Computed values

[HSE] rhombohedral aluminum fluoride, Nb-on-Al substitution (NbAl), using elemental reference phases for the atomic chemical potentials (remark: a hybrid suits this metal reservoir poorly; not checked against measurements): E_form (EF at midgap) = 3.50 eV, equilibrium charge state for a mid-gap Fermi level = 1 e, defect formation energy at the valence band maximum (q = +2) = -5.52 eV, defect formation energy at the valence band maximum (q = +1) = -1.77 eV, defect formation energy at the valence band maximum (q = 0) = 4.18 eV, defect formation energy at the valence band maximum (q = -1) = 12.92 eV